With r2SCAN+rVV10, we obtain for C8H10Cl2N6Zn [C2/c] an average volume of zinc atoms by Bader partitioning of 12.1 Å3, an average volume of carbon atoms by Bader partitioning of 9.1 Å3, an average volume of nitrogen atoms by Bader partitioning of 15.8 Å3, an average volume of hydrogen atoms by Bader partitioning of 4.8 Å3 and an average volume of chlorine atoms by Bader partitioning of 31.4 Å3.
Calculations on TaPd9In2 intermetallic [P4/mmm] with DFT (r2SCAN) yield an average volume per atom of 16 Å³ per atom.
Calculations on Li2C2 [Immm] with GW (G0W0 from r2SCAN) yield a calculated smallest valence-to-conduction band separation at the same k-point of 6.13 eV, a VBM quasiparticle weight Z of 0.77 and a spectral weight of the quasiparticle peak at the CBM of 0.82.
With DFT (r2SCAN), we obtain for BaLaMnS4 [Cmcm] an electric field gradient (EFG) V_zz at barium nuclei of -2.31 ×10²¹ V/m², a η of the EFG at Ba of 0.06, a magnitude of C_Q(Ba) of 13.2 MHz, a highest pure quadrupole resonance frequency of barium of 6.61 MHz, an electric field gradient (EFG) V_zz at lanthanum nuclei of -9.15 ×10²¹ V/m² and a η of the EFG at La of 0.18.
With DFT (r2SCAN), we obtain for cubic Laves phase HfZn2 an ε″ (interband, 0.5 eV) of 47, an ε″ (interband, 0.75 eV) of 55, an ε″ (interband, 1 eV) of 48, an ε″ (interband, 1.25 eV) of 33, an ε″ (interband, 1.5 eV) of 27 and an ε″ (interband, 2 eV) of 17.
Calculations on CuMn3O8 [R-3m] with r2SCAN+U yield a max. atomic-sphere spin moment m_s of 2.62 Bohr magnetons.
With DFT (r2SCAN), we obtain for TaNbRhPt intermetallic [Pmmm] an ε″ (interband, 3 eV) of 16 and an ε″ (interband, 5 eV) of 12.
Calculations on MnO(SO4) [C2/c] with r2SCAN+U yield a bandgap pressure coefficient α_P of 31.4 meV/GPa, a calculated ∂E_g/∂(ln V) of -2.81 eV, a calculated slope of the minimum direct gap vs. ln(V/V_0) of -3.19 eV, a fractional change in magnetic moment per fractional change in volume of 0.26 and a bulk modulus (K) of 89.4 GPa.